aluminium [Fm-3m], Si_Al + O_i defect complex, separated by 4.41 Å, 1 host atom adjacent to both, 4 Al around O, 108-site supercell
functional: r2SCAN
d_min(O-Al): 1.87 Å

copper dialuminide [I4/mcm], Ti_Al + O_i defect complex, θ phase structure, 96-site supercell, 3.68 Å apart, sharing 1 host neighbour, O beside 4 Al
functional: r2SCAN
d_min(O-Al): 1.91 Å

ruthenium monoaluminide [Pm-3m], O interstitial, most favorable position, O surrounded by 2 Al and 4 Ru atoms
functional: r2SCAN
d_min(O-Al): 1.81 Å
d_min(O-Ru): 2.16 Å
O offset from the nearest ideal Al position: 1.49 Å

interstitial O at the Σ11 (113)[1-10] symmetric tilt grain boundary in L12 Al3Sc, 1.81 at/nm² of solute
functional: r2SCAN
closest O-Al approach: 1.82 Å
closest O-Sc approach: 2.11 Å
Q_Bader of solute O: -1.76 e
expansion normal to the boundary relative to the clean boundary: 0.11 Å

Mo3Al [Pm-3n], O interstitial, additional low-energy O_i geometry, neighbours Al ×1 and Mo ×2, nearest pristine-lattice Al site at 1.41 Å
functional: r2SCAN
d_min(O-Al): 1.74 Å
d_min(O-Mo): 1.98 Å

titanium monoaluminide [P4/mmm], O bound to the Ti vacancy, 2 Al and 3 Ti around the oxygen atom
functional: r2SCAN
remark: run without spin, though r2SCAN would give the crystal moments
d_min(O-Al): 2.02 Å
d_min(O-Ti): 2.04 Å
off-centre distance of oxygen from the closest ideal titanium site (vacated): 1.89 Å

interstitial oxygen impurity at the asymmetric Σ75 (3 -4 0)/(2 -11 10) grain boundary with 52.2° misorientation in NiAl (CsCl structure), site ranked 3 of 141 by stability with a machine-learned interatomic potential (1 = most stable), 0.81 solute atoms/nm²
functional: r2SCAN
remark: may depend on the cell's size
closest O-Al approach: 1.90 Å
atomic volume of the O solute (Voronoi): 9.2 Å³